At the r²SCAN level, EuAuCd (Pnma) shows an unscreened Drude plasma energy of 2.53 eV, a smallest principal value of unscreened ħω_p of 2.19 eV, an energy of the lowest-lying plasmon of 8.58 eV, a quasi-static Q_LSPR (−ε1/ε2) at 633 nm of 0.52, a solar absorptance of an opaque sample of 37 % and a VLT (10 nm film) of 32 %. At the r2SCAN+rVV10 level, BaMnSn₂Se₄ (Cmcm) shows a zz component of the Ba electric-field-gradient tensor in its principal axis system of 2.98 ×10²¹ V/m², a ηQ(Ba) of 0.91, an absolute value of the nuclear quadrupole coupling constant of barium of 17.0 MHz, a highest zero-field quadrupole resonance frequency of the Ba nuclei of 9.59 MHz, a zz component of the Mn electric-field-gradient tensor in its principal axis system of 0.53 ×10²¹ V/m² and a ηQ(Mn) of 0.36.